Computed values

formula & space group & system & method & remark & result \\
\hline
an extra N atom in amorphous Ta36Si14N50 & - & mean over cells, no tunneling & PBEsol + harmonic transition-state theory on rescaled r2SCAN geometries and vibrations & not checked against measurements; the glass itself settled at a site, which makes this unsure; a saddle's energy may be too low, if the glass itself settled; mostly host atoms move at a saddle, so the prefactor is poor; a cell of the glass isn't fully settled; exchange with the host's own atoms wasn't searched, and may be easier; for H in metallic glasses such barriers are mostly above the measured ones; a learned potential made the glass; may be off by several orders of magnitude & log₁₀(D/m² s⁻¹) at 25 °C -51.0; log₁₀(D/m² s⁻¹) at 100 °C -42.1; log₁₀(D/m² s⁻¹) at 400 °C -26.2 \\
VN & P-6m2 & H migration by the interstitial mechanism, no tunneling, in the slowest direction, within the (001) plane & PBEsol + harmonic transition-state theory on rescaled r2SCAN geometries and vibrations & not checked against measurements & log₁₀ D (D in m²/s) at 100 °C -30.6; log₁₀ D (D in m²/s) at 400 °C -19.4; log₁₀ D (D in m²/s) at 800 °C -14.2; Arrhenius activation energy E$_a$ of diffusion at 400 °C 1.86 eV; log10 of the diffusion pre-exponential factor D$_0$ (m²/s) at 400 °C -5.5 \\
cubic IrAl & Pm$\bar{3}$m & P interstitial migration & RPBE + harmonic transition-state theory on rescaled r2SCAN geometries and vibrations & not checked against measurements; the real crystal is probably full of vacancies, unlike this ideal one; the small cell strains the interstitial, raising its energy; the small cell strains the saddle, raising its energy; most of the impurity would be trapped at vacancies, so a measured diffusivity would be lower & log₁₀ D (D in m²/s) at 100 °C -15.0; log₁₀ D (D in m²/s) at 400 °C -11.4; log₁₀ D (D in m²/s) at 800 °C -9.7; Arrhenius activation energy E$_a$ of diffusion at 400 °C 0.60 eV; log10 of the diffusion pre-exponential factor D$_0$ (m²/s) at 400 °C -6.9 \\
tetragonal IrO$_2$ & P4$_2$/mnm & H interstitial migration, tunneling neglected, along the fastest direction [001] & PBEsol + harmonic transition-state theory on rescaled r2SCAN geometries and vibrations & not checked against measurements & log₁₀ D (D in m²/s) at 100 °C -15.2; log₁₀ D (D in m²/s) at 400 °C -11.1; log₁₀ D (D in m²/s) at 800 °C -9.1; Arrhenius activation energy E$_a$ of diffusion at 400 °C 0.70 eV; log10 of the diffusion pre-exponential factor D$_0$ (m²/s) at 400 °C -5.9 \\
hexagonal Ti & P6$_3$/mmc & F interstitial migration, direction of maximum diffusivity, only weakly anisotropic & RPBE + harmonic transition-state theory on rescaled r2SCAN geometries and vibrations & not checked against measurements & log₁₀ D (D in m²/s) at 100 °C -22.6; log₁₀ D (D in m²/s) at 400 °C -15.3; log₁₀ D (D in m²/s) at 800 °C -11.8; Arrhenius activation energy E$_a$ of diffusion at 400 °C 1.24 eV; log10 of the diffusion pre-exponential factor D$_0$ (m²/s) at 400 °C -6.0 \\
cubic Cu & Fm$\bar{3}$m & I interstitial migration, stable configuration: substitutional I on the Cu sublattice plus the ejected Cu atom & PBEsol + harmonic transition-state theory on rescaled r2SCAN geometries and vibrations & not checked against measurements; the small cell strains the interstitial, raising its energy; the small cell strains the saddle, raising its energy; most of the impurity would be trapped at vacancies, so a measured diffusivity would be lower & log₁₀ D (D in m²/s) at 100 °C -21.7; log₁₀ D (D in m²/s) at 400 °C -15.4; log₁₀ D (D in m²/s) at 800 °C -12.4; Arrhenius activation energy E$_a$ of diffusion at 400 °C 1.05 eV; log10 of the diffusion pre-exponential factor D$_0$ (m²/s) at 400 °C -7.5 \\
NiSi & Pnma & B migration by the interstitial mechanism, in the slowest direction, along [010] & r2SCAN + harmonic transition-state theory & not checked against measurements; a lower path may have been missed; most of the impurity would be trapped at vacancies, so a measured diffusivity would be lower & log₁₀ D (D in m²/s) at 100 °C -27.1; log₁₀ D (D in m²/s) at 400 °C -18.0; log₁₀ D (D in m²/s) at 800 °C -13.8; Arrhenius activation energy E$_a$ of diffusion at 400 °C 1.51 eV; log10 of the diffusion pre-exponential factor D$_0$ (m²/s) at 400 °C -6.7 \\
hexagonal Zr & P6$_3$/mmc & O interstitial migration, direction of maximum diffusivity, only weakly anisotropic & r2SCAN+rVV10 + harmonic transition-state theory on rescaled r2SCAN geometries and vibrations & the same calculation in r2SCAN missed its lab check on diffusivities & log₁₀ D (D in m²/s) at 100 °C -34.4; log₁₀ D (D in m²/s) at 400 °C -21.8; log₁₀ D (D in m²/s) at 800 °C -15.9; Arrhenius activation energy E$_a$ of diffusion at 400 °C 2.09 eV; log10 of the diffusion pre-exponential factor D$_0$ (m²/s) at 400 °C -6.1 \\
cubic TiN & Fm$\bar{3}$m & B interstitial migration & RPBE + harmonic transition-state theory on rescaled r2SCAN geometries and vibrations & not checked against measurements; most of the impurity would be trapped at vacancies, so a measured diffusivity would be lower & log₁₀ D (D in m²/s) at 100 °C -21.2; log₁₀ D (D in m²/s) at 400 °C -14.9; log₁₀ D (D in m²/s) at 800 °C -11.9; Arrhenius activation energy E$_a$ of diffusion at 400 °C 1.06 eV; log10 of the diffusion pre-exponential factor D$_0$ (m²/s) at 400 °C -6.9 \\
Ni3Al & Pm-3m & Cl migration by the interstitial mechanism & r2SCAN + harmonic transition-state theory & not checked against measurements; run without spin, though r2SCAN would give the crystal moments; the small cell strains the interstitial, raising its energy; the small cell strains the saddle, raising its energy; most of the impurity would be trapped at vacancies, so a measured diffusivity would be lower & log₁₀ D (D in m²/s) at 100 °C -22.5; log₁₀ D (D in m²/s) at 400 °C -15.5; log₁₀ D (D in m²/s) at 800 °C -12.3; Arrhenius activation energy E$_a$ of diffusion at 400 °C 1.16 eV; log10 of the diffusion pre-exponential factor D$_0$ (m²/s) at 400 °C -6.8 \\
cubic Ta & Im$\bar{3}$m & F interstitial migration & PBEsol + harmonic transition-state theory on rescaled r2SCAN geometries and vibrations & not checked against measurements & log₁₀ D (D in m²/s) at 100 °C -13.0; log₁₀ D (D in m²/s) at 400 °C -10.4; log₁₀ D (D in m²/s) at 800 °C -9.3; Arrhenius activation energy E$_a$ of diffusion at 400 °C 0.43 eV; log10 of the diffusion pre-exponential factor D$_0$ (m²/s) at 400 °C -7.3 \\
cubic Pt & Fm$\bar{3}$m & H interstitial migration, quantum tunnelling not included & RPBE + harmonic transition-state theory on rescaled r2SCAN geometries and vibrations & the same calculation in r2SCAN missed its lab check on activation energies; run without spin, though r2SCAN would give the crystal moments; rough, as the barrier is comparable to kT & log₁₀ D (D in m²/s) at 100 °C -8.1; log₁₀ D (D in m²/s) at 400 °C -7.6; log₁₀ D (D in m²/s) at 800 °C -7.4; Arrhenius activation energy E$_a$ of diffusion at 400 °C 0.07 eV; log10 of the diffusion pre-exponential factor D$_0$ (m²/s) at 400 °C -7.1 \\